r2SCAN ΔSCF on r2SCAN+rVV10 geometries gives a Si atom (in C4H12NO3Si; bonded to N and 2 C, and to O of the surface) of the adsorbed product of the step O-SiMe2(NMe2)* + O3 → O-SiMe(NMe2)(CH2-OOOH)* (earlier: SiMe2(NMe2)2 binds at O-H and loses NMe2 as HNMe2) on (101) surface of α-cristobalite SiO2 with a single-silanol density of 4.9 nm⁻² (surface coverage 0.61 nm⁻²) (remark: not checked against measurements; the product may have lower forms) a core-level Si 2p3/2 binding-energy shift (relative to Si bonded to 2 N and 2 C in gaseous SiMe2(NMe2)2) of 1.26 eV, an initial-state part of the Si 2p3/2 shift (relative to Si bonded to 2 N and 2 C in gaseous SiMe2(NMe2)2) of 1.78 eV and a final-state (screening) part of the Si 2p3/2 shift (relative to Si bonded to 2 N and 2 C in gaseous SiMe2(NMe2)2) of -0.52 eV.
HSE06 ΔSCF on r2SCAN+rVV10 geometries predicts that a Si atom (in H6NSi2; bonded to 3 H and N; one of 2 alike) of reacted trisilylamine (split into SiH3 (on O) and H6NSi2 (on Hf)) on bare (-111) surface of monoclinic HfO2 (surface coverage 0.76 nm⁻²) (remark: not checked against measurements; other products may be lower) has a core-level Si 2p3/2 binding-energy shift (relative to Si bonded to 3 H and N in gaseous SiH3(NSi2H6)) of -1.11 eV.
r2SCAN ΔSCF on r2SCAN+rVV10 geometries predicts that a Si atom (in C3H9Si; bonded to 3 C, and to O of the surface) of the adsorbed product of the step O-H* + SiMe3(NMe2) → O-SiMe3* + HNMe2 on Si(111), with one OH on each top Si atom (coverage 0.87 per nm²) (remark: not checked against measurements; an idealized termination; the product may have lower forms) has a core-level Si 2p3/2 binding-energy shift (relative to Si bonded to N and 3 C in gaseous SiMe3(NMe2)) of -0.53 eV, an initial-state part of the Si 2p3/2 shift (relative to Si bonded to N and 3 C in gaseous SiMe3(NMe2)) of 0.57 eV and a final-state (screening) part of the Si 2p3/2 shift (relative to Si bonded to N and 3 C in gaseous SiMe3(NMe2)) of -1.10 eV.
r2SCAN ΔSCF on r2SCAN+rVV10 geometries predicts that a Si atom (in SiH3; bonded to 3 H, and to O of the surface) of reacted SiH4 (split into SiH3 (on Al and O) and H (on Al)) on bare α-Al2O3(0001) (coverage 0.73 per nm²) (remark: not checked against measurements; other products may be lower) has a core-level Si 2p3/2 binding-energy shift (relative to Si bonded to 4 H in gaseous SiH4) of -0.02 eV, an initial-state part of the Si 2p3/2 shift (relative to Si bonded to 4 H in gaseous SiH4) of 1.40 eV and a final-state (screening) part of the Si 2p3/2 shift (relative to Si bonded to 4 H in gaseous SiH4) of -1.42 eV.
r2SCAN ΔSCF on r2SCAN+rVV10 geometries predicts that a Si atom (bonded to 4 Cl) of intact adsorbed SiCl4 on bare Mo(110) slab (surface coverage 0.89 nm⁻²) (remark: not checked against measurements; at best metastable, as a reacted form is lower) has a core-level Si 2p3/2 binding-energy shift (relative to Si bonded to 4 Cl in gaseous SiCl4, after adding the adsorbate-free surface's work function) of -2.29 eV, an initial-state part of the Si 2p3/2 shift (relative to Si bonded to 4 Cl in gaseous SiCl4, after adding the adsorbate-free surface's work function) of 1.18 eV and a final-state (screening) part of the Si 2p3/2 shift (relative to Si bonded to 4 Cl in gaseous SiCl4, after adding the adsorbate-free surface's work function) of -3.47 eV.
PBEsol ΔSCF on r2SCAN+rVV10 geometries gives a Si atom (in C2H9N2Si; bonded to H and 2 N, and to N of the surface) of the adsorbed product of the step N-SiH(NMe2)2* + NH3 → N-SiH(NH2)(NMe2)* + HNMe2 (earlier: SiH(NMe2)3 binds at N-H and loses NMe2 as HNMe2) on β-Si3N4(0001) with 6.0 NH2 and 6.0 NH per nm² (coverage 0.67 per nm²) (remark: not checked against measurements; the product may have lower forms) a core-level Si 2p3/2 binding-energy shift (relative to Si bonded to H and 3 N in gaseous SiH(NMe2)3) of -1.09 eV.
RPBE ΔSCF on r2SCAN+rVV10 geometries predicts that a Si atom (in ClHSi; bonded to H and Cl, and to O and Ru of the surface) of reacted SiH2Cl2 (split into ClHSi (on O and Ru), H (on Ru) and Cl (on Ru)) on (2×2)-O_hcp/Ru(0001) at θ_O = 0.25 (surface coverage 0.99 nm⁻²) (remark: not checked against measurements; other products may be lower) has a core-level Si 2p3/2 binding-energy shift (relative to Si bonded to 2 H and 2 Cl in gaseous SiH2Cl2, after adding the adsorbate-free surface's work function) of -3.24 eV.